DFT results

Calculations on the reaction RhCl* + H* → Rh* + HCl* on Rh(100) with harmonic transition-state theory on r2SCAN+rVV10//rev-vdW-DF2 (remark: the same calculation in rev-vdW-DF2 missed its lab check on barriers; freeing the products takes more than this barrier; no saddle, and the path may rise further; a reactant or product has no intact minimum) yield a lg(k_f/s⁻¹) at 200 °C, site-normalised, unit coverages of -3.1, a lg(k_f/s⁻¹) at 300 °C, site-normalised, unit coverages of 0.0 and a lg(k_f/s⁻¹) at 400 °C, site-normalised, unit coverages of 2.2.

Calculations on the band of the Zr-F stretch of F bonded to two Zr (mixed with the antisymmetric Zr-F stretch of F bonded to three Zr; the lower in wavenumber of 2 such; 3 modes per cell) on fluorinated monoclinic ZrO2(-111), with 18.0 F per nm² (1.3 nm² cell) with DFT (PBEsol) (remark: not checked against measurements; less sure, as it couples to atoms that were held) yield an I_IR per cell (E ⊥ surface) of 5.4 km/mol.

With HSE06-D3(BJ)//r2SCAN+rVV10, we obtain for the reaction Al* + In(CH3)3(g) → [1 In in Al's place]* + Al(CH3)3(g) at a top Al atom (originally bonded to 3 O) on Al₂O₃(0001) (α phase, bare surface) (1.37 nm² cell) (remark: not checked against measurements) a ΔE_conv of 3.17 eV.

With r2SCAN+rVV10, we obtain for a single Zr adatom at a close-packed step of fcc Co(100) an adatom energy at the step bottom relative to the terrace of -0.891 eV.

Calculations on the dication [Zr(C₉H₆NO)(OH)(H₂O)₄]²⁺ in water (distorted pentagonal bipyramidal, singlet, ligand bound by 1 phenolic O and 1 ring N; ligand, in any protonation state: 8-hydroxyquinolinate) with B3LYP-D4/C-PCM with no outer waters yield a highest harmonic vibrational frequency of 3874 cm^-1.

With RPBE//rev-vdW-DF2, we obtain for *MoO₂ → *MoO + *O on Mo(110) predosed with carbon to 7.1 atoms nm⁻² (1.12 nm² cell) (remark: the surface itself rearranges; the layer rearranges into a higher form than its reference, and a lower one may exist; the layer rearranges into a lower form than its reference; the layer has a lower arrangement that the search missed; the search may have missed a lower arrangement of the layer; may include a further rebuilding of the surface) an E_a,rev (from separately adsorbed products) of 1.81 eV.

With HSE06 hybrid DFT, we obtain for an Y–vacancy defect pair (Y(Al)–V(Al)) in AlN (charge -1, spin 1, about Cs symmetry, nucleus: N with 3 Al at 1.86 to 1.88 Å, with the most spin, mean of 2 alike) an isotropic hyperfine parameter A_iso of ¹⁴N of 15.6 MHz, a dipolar hyperfine coupling T of ¹⁴N (A∥ = A_iso + 2T) of 17.6 MHz, a C_Q(¹⁴N) of 5.05 MHz, an EFG asymmetry parameter η of 0.03, a net unpaired spin inside the atomic Voronoi polyhedron of 0.769 electrons and a s contribution to the site's PAW-sphere spin magnetisation of 0.021 electrons.

With HSE06 on r2SCAN geometries, we obtain for an In atom (bonded to 6 O; 3.60 Å from the defect) at interstitial H (charge +1; as a hydroxyl; nearest metals Zn at 2.3 Å, Ga at 2.5 Å, Ga at 2.6 Å, In at 2.6 Å and In at 2.9 Å) in amorphous In-Ga-Zn oxide (In:Ga:Zn = 2:1:3) (remark: such values missed their lab check, which had only other elements; a learned potential made the glass; the sign means little, as η is near 1) a QCC C_Q for In-115 of -189 MHz.

With RPBE on rescaled r2SCAN geometries, we obtain for a free-standing 0.47 nm diameter [100] nanowire of Os₂Al₃ [I4/mmm] (4 atoms per repeat, as Al2Os2) (remark: the relaxation wasn't fully converged) a max. site magnetic moment of 0.64 Bohr magnetons, an algebraically smallest magnetic moment on any atom (largest moment defined as positive) of -0.02 Bohr magnetons and a sum of local magnetic moments per 4-atom cell of 1.23 Bohr magnetons.

With HSE06 on r2SCAN geometries, we obtain for an O atom (bonded to 3 In; to 4 In without the defect; 1.62 Å from the defect) at an O vacancy (charge +2; the missing O was bonded to 3 In; nearest metals In at 2.1 Å, In at 2.2 Å, In at 2.4 Å, In at 2.8 Å and In at 3.3 Å) in In₂O₃ in the amorphous state (remark: such values missed their lab check; a learned potential made the glass) a nuclear quadrupole coupling constant C_Q of ¹⁷O of 4.79 MHz.

With r2SCAN meta-GGA, we obtain for a Ga atom (bonded to 4 O; 3.13 Å from the defect) at an O vacancy (charge 0; the missing O was bonded to 3 Ga; nearest metals Ga at 1.4 Å, Ga at 1.7 Å, Ga at 2.1 Å, Ga at 3.1 Å and Ga at 3.6 Å) in amorphous In-Ga oxide (In:Ga = 1:5) (remark: not checked against measurements; a learned potential made the glass; with the core hole its sign may differ) a Ga 1s XPS binding energy shift (initial-state approximation) referenced to the mean of all Ga sites in the defect-free film of 0.37 eV and an initial-state Ga 1s core-level binding energy shift relative to the same atom in the defect-free structure of 0.02 eV.

With one-shot HSE06 on r2SCAN+rVV10 orbitals and geometries, we obtain for a free-standing (101) film of 6 cation layers cut from anatase (I41/amd) TiO2 (2×1 cell, bare, doped with 2 Lu for Ti and 1 O vacancy per 39 Å² cell, dopants in the second cation layer) (remark: the same calculation in r2SCAN+rVV10 missed its lab check) a ΔE_seg(Lu) relative to the middle of the film, < 0 if favorable of 0.092 eV per Lu.

Calculations on the Hf(NH)Cl* fragmentation step giving HfCl* + NH* on a HfN(100) slab with an Hf/N mixed termination with RPBE//rev-vdW-DF2 (remark: this method puts whole depositions too far uphill) yield a reaction energy relative to isolated adsorbed species, without coadsorbate interactions of 2.17 eV.

With HSE06 on r2SCAN geometries, we obtain for c-Ge (Fd-3m) at a substitutional Zn doping level of 6.8×10²⁰ cm⁻³ (atomic fraction 1.56%) (periodic array of neutral dopants, at the undoped r2SCAN lattice, no spin-orbit coupling, conduction band edge taken at L) (remark: not checked against measurements) a shift of the lowest split CBM level upon doping of 0.002 eV, a spectral weight of the lowest level formed by splitting of the conduction band edge E_c of 7 %, a conduction band edge shift ΔE_c on doping (second-lowest split level) of 0.056 eV, a spectral weight carried by the second-lowest level arising from the conduction-band-edge splitting of 74 %, a change in energy on doping of the third-lowest component of the split conduction band edge of 0.269 eV and a spectral weight of the third-lowest split conduction-band-edge level of 14 %.

With DFT (PBEsol), we obtain for the (112) face of TiN [Fm3̄m] (unreconstructed, vicinal to Ti-ended (111), second lowest-energy edge termination in PBEsol at midway chemical potentials, whose least coordinated atom is Ti with 3 neighbours, with 0.33 more N atoms per period than the crystal and its terraces would have) (remark: not checked against measurements) a vacuum work function of 3.93 eV. Experimentally, TiN (Fm-3m) has a work function of 4.6 eV.

Calculations on a P–vacancy defect pair (P(Si)–V(Hf)) in zircon-type HfSiO₄ (charge 0, spin 1/2, about C1 symmetry, nucleus: Si with 4 O at 1.61 to 1.70 Å, 1.7 Å from the atom with the most spin) with HSE06 hybrid DFT (remark: this charge is never the stable one) yield a net unpaired spin inside the atomic Voronoi polyhedron of -0.004 electrons, a s contribution to the site's PAW-sphere spin magnetisation of -0.004 electrons, a net p-electron spin within the atom's projector augmented-wave sphere of -0.009 electrons and a d contribution to the site's PAW-sphere spin magnetisation of 0.003 electrons.

With r2SCAN+rVV10 on rescaled rev-vdW-DF2 geometries, we obtain for inward diffusion of O at the Mo/Si-terminated tetragonal MoSi2(110) surface (the most weakly bound atom of an adsorbed layer of 5.6 O atoms/nm² (3 per cell), with the others left on the surface, from its most stable site up to 2.15 Å deep to that 2.15 to 4.3 Å deep) (remark: not checked against measurements; metastable, as a structure with another adatom moved lies lower) an energy barrier for the entire pathway, neglecting zero-point vibrational energy of 3.05 eV.

With r2SCAN meta-GGA, we obtain for an O atom (bonded to 2 In, 1 Ga and 1 Zn; 2.76 Å from the defect) at an O vacancy holding one H (charge -1; as H on metal; the missing O was bonded to 1 In, 1 Ga and 1 Zn; nearest metals In at 1.9 Å, Ga at 2.0 Å, Zn at 2.4 Å, In at 2.5 Å and Ga at 3.0 Å) in amorphous In-Ga-Zn oxide (In:Ga:Zn = 3:2:1) (remark: such values missed their lab check; a learned potential made the glass; it may ionize in a larger cell; metals trap two of the electrons, and in HSE06 such forms are almost never as stable as charge +1; includes a lasting rearrangement of the glass) a nuclear quadrupole coupling constant C_Q of ¹⁷O of -3.01 MHz and an EFG asymmetry parameter η of 0.59.

Calculations on the gas-phase dissociation Sb(OH)(OiPr)2 → Sb(OH)(OiPr) + OiPr with B2GP-PLYP-D3(BJ)//ωB97X-D3(BJ) (remark: not checked against measurements) yield a bond dissociation energy at 0 K of 3.44 eV.

With r2SCAN meta-GGA, we obtain for Cu migration by the vacancy mechanism in Pd2Si [P-62m] (on Pd's site, paired with a vacancy of Pd) (remark: not checked against measurements) an impurity–vacancy binding energy (positive if attractive) of 0.03 eV.

With HSE06 on r2SCAN geometries, we obtain for an O atom (bonded to 3 Ga at 1.83 to 1.87 Å) in amorphous InGaO_x (In/Ga = 1/2) (defect-free, quenched sample 7) (remark: such values missed their lab check; a learned potential made the glass) a nuclear quadrupole coupling constant C_Q of ¹⁷O of 5.71 MHz.

With RPBE on r2SCAN+rVV10 geometries, we obtain for one Hf atom on free-standing monolayer 1H-WSe2 with two neighbouring Se vacancies in the upper face (remark: not checked against measurements; leaving the opening costs more) a ΔE‡ for downward passage through the sheet, relative to the landing site on the upper face of 4.22 eV and a permeation barrier through the sheet from the lower side, relative to the adsorption site where the atom lands of 0.70 eV.

Calculations on an O atom (bonded to 1 In and 3 Zn; 2.96 Å from the defect) at an O vacancy (charge 0; the missing O was bonded to 4 Zn; nearest metals Zn at 1.6 Å, Zn at 1.9 Å, Zn at 1.9 Å, Zn at 3.0 Å and In at 3.6 Å) in a-In–Ga–Zn–O with cation ratio In:Ga:Zn = 1:1:4 with HSE06 on r2SCAN geometries (remark: such values missed their lab check; a learned potential made the glass) yield a nuclear quadrupole coupling constant C_Q of ¹⁷O of 1.74 MHz.

With r2SCAN on HSE06 geometries, we obtain for a Ga–Ga defect pair (Ga(Sn)–Ga(Sn)) in rutile SnO₂ (charge -1, spin 1/2, about Cs symmetry, nucleus: O with 2 Ga at 2.17 Å and 1 Sn at 2.18 Å, with the most spin) a ¹⁷O nuclear quadrupole coupling e²Qq/h of -11.7 MHz and a net unpaired spin inside the atomic Voronoi polyhedron of 0.829 electrons.

With rev-vdW-DF2, we obtain for solid Ga(C13H25N2)(C4H9)2 (C13H25N2 has SMILES CC(=CC(C)=NC(C)(C)C)[N-]C(C)(C)C, C4H9 has SMILES [CH2-]C(C)C) (molecular crystal, space group P21/c, 4 formula units per primitive cell, hypothetical packing copied from the Al analogue) (remark: this method missed its lab check on differences between like compounds; this functional's sublimation energies depend on the pseudopotentials) an energy of sublimation in the static-lattice approximation of 135.8 kJ/mol, a ΔH_subl at 298 K (est., static energy less 2RT) of 130.8 kJ/mol, a negative of the intermolecular lattice energy of 140.3 kJ/mol and a ΔE_intra (crystal conformation → relaxed gas-phase conformation) of -4.5 kJ/mol.

With PBE0-D3(BJ)/SMD//B3LYP-D4 with 12 explicit outer waters, we obtain for the reaction [Pt(OH)₄(H₂O)₂] + C₂H₅NO₂ ⇌ [Pt(C₂H₄NO₂)(OH)₃(H₂O)] + 2 H₂O in aqueous solution (ligand, in any protonation state: glycinate) (remark: not checked against measurements, and ωB97M-V/SMD's mean absolute error on binding constants is 2.5 log units) a log K_eq at 25 °C of 12.0.

With DD-PBE0, we obtain for H interstitial in amorphous In-Si-O (In:Si = 5:1) (remark: a learned potential made the glass; not checked against measurements) a σ[ε(+1/-1)] over sites (q = -1: hydride only) of 0.14 eV.

With HSE06 hybrid DFT, we obtain for C at an interstitial site in MgZn₇Se₈ [F4̄3m] (an ordered alloy) (remark: a lower state may be missing; this method missed its lab check on levels) an emission bandwidth at 300 K for electron capture by a center of charge +1 of 0.42 eV.

Calculations on wurtzite AlN alloyed with Mg and Si at 16.7% and 16.7% of the cation sites, respectively ((0001) film at +2% biaxial strain, one quasi-random Al32Mg8Si8N48 cell, lowest unconstrained path found for polarization reversal in 48 formula units) with r2SCAN meta-GGA (remark: not checked against measurements) yield an activation barrier for ferroelectric switching of 77.3 meV per formula unit.

With r2SCAN meta-GGA, we obtain for a Zn atom (neighbours O at 1.90, 2.00, 2.02 and 2.09 Å; nearest metal Zn at 2.80 Å; 4.15 Å from the defect) at an O vacancy holding two H (charge +1; as H2; the missing O was bonded to 2 Ga and 2 Zn; nearest metals Ga at 2.2 Å, Ga at 2.3 Å, Zn at 2.3 Å, Zn at 2.4 Å and Zn at 3.4 Å) in amorphous GaZnO_x (Ga/Zn = 2/1) (remark: not checked against measurements; a learned potential made the glass; the isotropic part lacks core polarization; this form is never the stable one in HSE06) an isotropic HFCC of ⁶⁷Zn of 11.5 MHz, a principal ⁶⁷Zn hyperfine coupling constant of smallest magnitude of 11.1 MHz, a zinc-67 principal hyperfine parameter A of intermediate magnitude of 11.3 MHz and a principal ⁶⁷Zn HFCC (largest in magnitude) of 12.2 MHz.

With r2SCAN meta-GGA, we obtain for an added Zn atom in a-La₂O₃ (charge +1, mean over cells' lowest sites) (remark: a learned potential made the glass; charge or spin leaves the guest in some cells) an atoms-in-molecules (AIM) charge on Zn of 0.85 e and a N↑ − N↓ of 1 Bohr magnetons.

Calculations on interstitial H in amorphous Ga-Sn-Zn oxide (Ga:Sn:Zn = 1:2:4) (Fermi level at the conduction band minimum, against ½H2) with DD-PBE0 (remark: a learned potential made the glass; not checked against measurements) yield a formation energy spread (1σ) over sites at charge +1 of 0.21 eV, a formation energy spread (1σ) over sites at charge -1 of 0.38 eV and a standard deviation of the formation energy over sites in charge state -1 (only hydride configurations counted for charge -1) of 0.32 eV.